Computed values

HSE06 gives triclinic CsMgBeBr5 (P1, #1) a wavenumber of the lowest-lying optical phonon at the Brillouin zone centre (negative if imaginary) of 24.79 1/cm.
HSE06 gives trigonal InGa2AlP4 (P3m1, #156) a wavenumber of the lowest-lying optical phonon at the Brillouin zone centre (negative if imaginary) of 55.50 1/cm.